Computed values

| crystal | symmetry | case | theory | remark | result |
|---|---|---|---|---|---|
| Rb2MgCl2I2 | I4/mmm | (1 0 0) surface plane, slab thickness = 5.1 Å | HISS+SOC | - | calculated energy gap 4.80 eV |
| Hf3Zr3NbN8 | R-3m | neutral zirconium vacancy defect (Vac(Zr)), 30-atom cell, μ_i = μ_i(pure element) | HSE06 | doubtful: it includes the strain energy of another functional's geometry | formation energy E_f 3.27 eV |
| Au5Cu2Ni2 | Imm2 | - | SevenNet-0 (machine-learned potential) | - | shear modulus (VRH average) 18.19 GPa; Hill Young's modulus E_H 52.50 GPa; maximum zone-centre vibrational frequency of the computational cell 163.6 cm-1; enthalpy of mixing ΔH_mix from the I4/mmm end members Au5Cu4 and Au5Ni4 9.058 meV atom⁻¹; Poisson's ratio (Voigt–Reuss–Hill average) 0.443; polycrystalline longitudinal sound velocity 3.445 km s⁻¹ |
| CuBiO3 | P21/c | (0 0 1) surface plane, slab thickness = 4.2 Å | PBEsol+U | - | CBM depth below vacuum 5.06 eV |
| Mg5IrPd4 | P4/mmm | nickel incorporated on the iridium sublattice (Ni(Ir)), 1 out of 4 | SOGGA | - | density of states within about 0.4 eV of the Fermi energy 0.314 states/eV per atom |
| GaAl3P3As | Cm | Ge substituting for Ga, 1 in 4 | HSE06 | - | calculated widest gap in the density of states around E_F 2.057 eV; calculated HOMO-LUMO energy gap ΔE_HL 0.000 eV |
| MgCdO2 | Pmmn | neutral oxygen vacancy defect (Vac(O)) (next to 2 Cd and 4 Mg), supercell of 32 atoms | r²SCAN | - | calculated widest gap in the density of states around E_F 1.594 eV; calculated HOMO-LUMO energy gap ΔE_HL 1.594 eV |
| BaSrNCl | R3m | neutral Ba vacancy, 28-atom cell, from the pure elements | r²SCAN | - | formation energy E_f 3.88 eV |
| RbSnCl2I | P-1 | (1 1 0) surface plane, slab thickness = 9.2 Å | MACE-MPA-0 (machine-learned potential) | - | surface formation energy 0.06 J/m2 |
| RuIrCu2Al8 | C222 | zinc incorporated on the aluminum sublattice (Zn(Al)) (next to 11 Al, 2 Cu, 1 Ir and 1 Ru), 1 out of 24 | r²SCAN | - | density of states within about 0.4 eV of the Fermi energy 0.352 states/eV per atom |
| PtGaAl4 | I41/amd | (110) surface, 6.3 Å film | r²SCAN | - | density of states within about 0.2 eV of the Fermi energy 0.406 states/eV per atom |
| LaPt4Ni | P-31m | neutral platinum vacancy defect (Vac(Pt)) (8-fold site), supercell of 36 atoms | vdW-DF-cx | - | density of states within about 0.4 eV of the Fermi energy 0.814 states/eV per atom |
| NaZnHgGaO4 | I-4 | - | PBEsol | - | cell volume per atom 13.6 Å^3/atom |
| IrSb | P63/mmc | platinum incorporated on the iridium sublattice (Pt(Ir)), 1 out of 24 | PBEsol | - | substitution energy -0.53 eV |
| Ca3Au2Zn9 | C2/m | neutral gold antisite on the calcium site (Au(Ca)) (next to 2 Au and 14 Zn), 28-atom cell, μ_i = μ_i(pure element) | MS-B86bl | doubtful: it includes the strain energy of another functional's geometry | formation energy E_f 1.45 eV |
| SrZrPd2 | P4/mmm | - | r²SCAN | - | ΔH_f -0.63 eV/atom |